First-principles data

Au2Sb (Cmcm) | r²SCAN | unscreened Drude plasma frequency ħω_p 7.33 eV | minimum principal-axis bare plasma energy ħω_p,min 6.91 eV | first (lowest) plasmon energy 9.46 eV | localised surface plasmon Q factor (−ε1/ε2) for 633 nm light 1.3 | solar energy absorption of an opaque layer 19 % | T_vis of a 10 nm film 17 %
PbCu6O2(SeO3)2Cl5 (C2/m) | r²SCAN+U+rVV10 | hull distance 13 meV atom⁻¹ | volumetric mass density 4.70 g/cm3 | ΔEf with SOC -0.891 eV per atom [measured: density 4.606 g/cm³ (allochalcoselite, monoclinic, calculated from X-ray cell)]
Ag4CuCl5 (No. 160) | r²SCAN+rVV10 | hull distance 89 meV atom⁻¹ | cohesion energy 2.91 eV per atom | volumetric mass density 4.76 g/cm3
Rb2LiHgCl5 (Cmc21) | r²SCAN+rVV10 | atomic volume 27.6 Å3/atom
Sc6Co2Zn (No. 71) | r²SCAN | 3d-projected electron count per Sc site in the occupied bands 1.9 | scandium 3d band centre (filled states only, Fermi level at zero) -1.34 eV | 3d-projected electron count per Co site in the occupied bands 8.0 | cobalt 3d band centre (filled states only, Fermi level at zero) -1.77 eV | 3d-projected electron count per Zn site in the occupied bands 9.9 | zinc 3d band centre (filled states only, Fermi level at zero) -6.95 eV
HfIr2 (No. 12), 193Ir Mössbauer spectroscopy | r²SCAN | average isomer shift relative to Ir metal 0.56 mm/s
ScRh6Ir (No. 123) | r²SCAN | atomic volume 14.3 Å3/atom
Li3FeV(P2O7)2 (P1) | r²SCAN+U | atomic volume 11.7 Å3/atom
Sr8Pd2Ga (No. 8) | r²SCAN | dNN(Sr–Pd) 3.07 angstrom | dNN(Sr–Ga) 3.28 angstrom
K3Bi3SnTe8 (R-3m) | r²SCAN+rVV10 | formation energy per atom -0.59 eV per atom
ScNi2Ge2 (No. 129) | r²SCAN | formation energy per atom -0.59 eV per atom
Co2RhIr (I-4m2) | r²SCAN | 3d-projected electron count per Co site in the occupied bands 7.7 | cobalt 3d band centre (filled states only, Fermi level at zero) -2.71 eV | 4d-projected electron count per Rh site in the occupied bands 8.3 | rhodium 4d band centre (filled states only, Fermi level at zero) -3.24 eV | 5d-projected electron count per Ir site in the occupied bands 8.0 | iridium 5d band centre (filled states only, Fermi level at zero) -3.63 eV